According to HSEsol, matlockite-type BaFI (P4/nmm) (-2.25% uniaxial strain along [110]) has a theoretical band gap of 5.05 eV. According to PBE, Cs2MoLiF6 (Fm-3m, cubic) has a theoretical band gap of 2.10 eV. According to revTPSS, TaNb7N8 (Fmm2, orthorhombic) has a theoretical band gap of 0.00 eV. At the PBE level, BiPb2TaO6 (Amm2, orthorhombic) shows a theoretical band gap of 1.90 eV. At the HSE06@PBE level, InGa4YN6 (Cm) shows a theoretical band gap of 2.36 eV. According to LDA, Nb2Mo2Se5Te3 (Pm) has a theoretical band gap of 0.00 eV. At the PBE level, LaIr3 (R-3m) shows a theoretical band gap of 0.00 eV. In experiments on LaIr3 (R-3m), the band gap is 0 eV (a metal, no gap). At the GW (G₀W₀@PBE) level, MgS (Fm-3m) (on the lattice of MgSe) shows a theoretical band gap of 3.81 eV.